Calculated properties

When the gas-phase reaction MoCp2H2 → MoCp2H + H is calculated with PBE0-D3(BJ), the length of the Mo-H bond to the dissociating ligand before dissociation is 1.675 angstrom, the total bond order to the leaving ligand (Wiberg-Mayer analysis) is 0.76, the relaxed force constant of the cleaved bond, before cleavage is 215 N/m, the QTAIM charge of the leaving ligand in the reactant is -0.26 e and the D$_{e}$ (frozen fragment geometries) is 296 kJ/mol.
When dissociation of adsorbed SiBr$_{2}$Cl into SiBr$_{2}$* and Cl* on Si-terminated Mo$_{3}$Si(110) is calculated with harmonic transition-state theory on rev-vdW-DF2 (remark: this method missed its lab check on barriers), the log10 k$_{f}$(200 °C) in s⁻¹ is 8.2, the log10 k$_{f}$(300 °C) in s⁻¹ is 9.0, the log10 k$_{f}$(400 °C) in s⁻¹ is 9.6 and the log10 of the reverse rate constant in s⁻¹ at 300 °C, per site at unit coverages is 10.7.
When a substitutional mercury impurity at the silicon site in α-quartz SiO$_{2}$ (space group P3$_{2}$21) (most favourable atomic arrangement for each defect charge) is calculated with HSE06 (remark: it may have changed its form; not checked against measurements), the formation energy at +2% (001) biaxial strain relative to the unstrained crystal, charge state -2, Fermi level at the valence band maximum is -305 meV.
We ran RPBE//rev-vdW-DF2 on the reaction Ru(cod)(CO)3* + O* → Ru(cyclo[CCH2CH2CHCHCH2CH2CH])(CO)3* + OH* on Ru(0001) (cod: 1,5-cyclooctadiene) (remark: a ligand is bound by another atom than usual; only an estimate, as no saddle converged) and found that its activation energy E$_{a}$ (reference: reactants adsorbed separately) is 2.11 eV.
We ran PBEsol on r2SCAN geometries on the coherent twin boundary on (111) in BAs (space group F-43m) (a rotation twin, under 2% tensile biaxial strain in the plane) and found that its change in electron potential energy across the fault in the direction of the cation face is -0.036 eV.
We ran r2SCAN-D4//ωB97X-D3(BJ) on gaseous RhCl(PF3) (name: chloro(trifluorophosphine)rhodium) (remark: not checked against measurements) and found that its E(neutral) − E(anion) at the anion's equilibrium geometry is 3.27 eV.
We ran r2SCAN+rVV10 on WF6 adsorbed on bare amorphous InGaZnO4 (coverage 0.86 per nm², intact) (remark: partly dissociated, with a bond stretched by over 18%; one small patch, and a learned potential made the glass; a bond of the surface opens) and found that its Bader charge on the adsorbate (net, positive for electron loss) is -0.48 e and its VL shift upon adsorption is 0.43 eV.
We ran r2SCAN+rVV10 on an adatom of F on the S face on free-standing monolayer MoSSe (Janus 2H) and found that its q at E$_{F}$ = E$_{VBM}$ + E$_{g}$/2 is 0.00 e.
We ran r2SCAN+rVV10 on the tetragonal (P42/nmc) phase of HfO$_{2}$ doped with Al on 12.5% of cation sites, with 3.12% of the O sites vacant for charge compensation (stress-free, Hf$_{28}$Al$_{4}$O$_{62}$ SQS supercell, one configuration) (remark: not checked against measurements; the tetragonal cell is distorted, and is tetragonal only on average) and found that its smallest of the three pseudocubic lattice parameters is 5.022 angstrom, its middle pseudocubic lattice parameter is 5.052 angstrom and its max(a$_{pc}$, b$_{pc}$, c$_{pc}$) is 5.174 angstrom.
When the gas-phase dissociation La(iPrCp) → La + iPrCp is calculated with B2GP-PLYP-D3(BJ)//ωB97X-D3(BJ) (remark: not checked against measurements; a ground state's spin is unsure; spin-contaminated; an atom's spin-orbit lowering may be too small), the bond dissociation energy (BDE) at 0 K is 4.24 eV.
We ran PBEsol on the band of the bend of GeH bonded to two Ge (the lower in wavenumber of 2 such; one mode per cell) at the reacting site after the step GeH3* → GeH* + H2(g) (at the two atoms of one dimer (Ge-GeH3 and Ge-H)) on (2×1) Ge(001) with H termination everywhere else (2.6 nm² per periodic cell) (remark: not checked against measurements; the product may have lower forms) and found that its IR intensity per cell with the field normal to the surface is 0.1 km/mol.
We ran DD-RSH-CAM on Ce on Zr's site in ZrO2 (space group Pca21) (remark: the carriers may be the host's own; a charge may not be stable; not checked against measurements) and found that its maximum stable charge state, q$_{max}$ is 2 e and its lowest stable defect charge state is -3 e.
We ran HISS on an amorphous HfO$_{2}$/amorphous In$_{3}$GaZn$_{2}$O$_{8}$ heterostructure (interface index 2) (remark: one small model of the interface; the same calculation in HSE06 missed its lab check) and found that its valence band discontinuity, E$_{v}$ of amorphous In$_{3}$GaZn$_{2}$O$_{8}$ minus E$_{v}$ of amorphous HfO$_{2}$ is -0.04 eV and its E$_{CBM}$(a-HfO$_{2}$) − E$_{CBM}$(a-In$_{3}$GaZn$_{2}$O$_{8}$) is 3.21 eV.
We ran harmonic transition-state theory on RPBE//rev-vdW-DF2 on ligand dissociation (Al(CH$_{3}$CH(CH$_{2}$)CH$_{3}$)3Cl* → Al(CH$_{3}$CH(CH$_{2}$)CH$_{3}$)2Cl* + CH$_{3}$CH(CH$_{2}$)CH$_{3}$*) on the Al termination of RuAl(100) (remark: only an estimate, as no saddle converged) and found that its log10 k$_{f}$(200 °C) in s⁻¹ is 7.1, its log10 k$_{f}$(300 °C) in s⁻¹ is 8.3, its log10 k$_{f}$(400 °C) in s⁻¹ is 9.1 and its log10 of the reverse rate constant in s⁻¹ at 300 °C, per site at unit coverages is 5.4.
When SiH(GeH$_{3}$)$_{2}$-GeH$_{3}$ (SiGe cluster model) + H2O at TS1 of aqueous Si-Ge bond cleavage (3 further explicit waters, in pure water, associative path; at this point: Si-O forms and 2 H transfers) is calculated with B3LYP-D4/C-PCM, the Si–Ge distance to the leaving group is 2.624 angstrom, the unsigned wavenumber of the imaginary mode is 375 1/cm, the bond-forming Si–O distance is 1.869 angstrom and the angle between the incoming and leaving groups at the reaction center is 175 deg.
When the fifth transition state in the aqueous cleavage of the Si-N bond of Si(NH2)F2-N(SiH3)2 (a cluster model of silicon nitride) by water (helped by H3PO4) (3 further explicit waters, etchant at 1 mol/L, associative path; at this point: H transfer) is calculated with B3LYP-D4/C-PCM, the Si–N distance to the leaving group is 1.809 angstrom and the unsigned wavenumber of the imaginary mode is 986 1/cm.